Si on C's site near the interface of nitrided SiO2 on the polar faces of 4H-SiC, 0.4 Å into the 4H-SiC from interface 2, the C face, (000-1), of 4H-SiC against nitrided SiO2, at a site bonded to 1 O + 3 Si by HSE06 (remark: one site in one model; one charge is only metastable; includes a wider rearrangement of the stack; not converged with the cell's size; this method missed its lab check; includes rebonding) => vertical level above valence band of 4H-SiC (charge +2 to +1) 1.72 eV, relaxation energy after the vertical transition (charge +2 to +1) 1.90 eV, mass-weighted displacement ΔQ between the charge states (+2/+1) 14.4 amu^½ Å